HfO2 (amorphous, bare surface), tricarbonyl(trimethylenemethane)ruthenium adsorbed, 1.19 nm² surface unit cell / transition-state theory on rev-vdW-DF2//r2SCAN+rVV10 (remark: this method missed its lab check on desorption; one patch of a glass that a learned potential made; the adsorbed molecule has a nearly broken bond) / Arrhenius activation energy of molecular desorption at 250 °C 0.76 eV / log10 of the molecular desorption rate constant in s⁻¹ at 150 °C 9.4 / log10 of the molecular desorption rate constant in s⁻¹ at 250 °C 11.2 / log10 of the molecular desorption rate constant in s⁻¹ at 350 °C 12.4 / log10 of the molecular desorption rate constant in s⁻¹ at 450 °C 13.2
amorphous SiO2 with 4.1 OH/nm², tricarbonyl(trimethylenemethane)ruthenium adsorbed on a full inhibitor layer of benzoic acid (bound by PhCOOH + OH* → C7H5O2* + H2O; 3.4 per nm²), less one molecule per cell,, 1.45 nm² surface unit cell / transition-state theory on r2SCAN+rVV10 (remark: not checked against measurements; one patch of a glass that a learned potential made; the slab has a lower form; with estimated vibrations) / Arrhenius activation energy of molecular desorption at 250 °C 0.71 eV / lg(A/s⁻¹) for desorption of the undissociated molecule, T = 250 °C 17.6 / log10 of the molecular desorption rate constant in s⁻¹ at 150 °C 9.1 / log10 of the molecular desorption rate constant in s⁻¹ at 250 °C 10.8 / log10 of the molecular desorption rate constant in s⁻¹ at 350 °C 11.8